When Li on Mg's site next to interstitial H in MgO (space group Fm-3m) is calculated with PBE0, the (0/−2) CTL above the VBM is 6.00 eV. When Ga(Ti) in titanium dioxide-II is calculated with r²SCAN with HSE06 band edges, the number of unpaired electrons (q = +1) is 0.00, the number of unpaired electrons (q = 0) is 1 and the number of unpaired electrons (q = -1) is 0.00.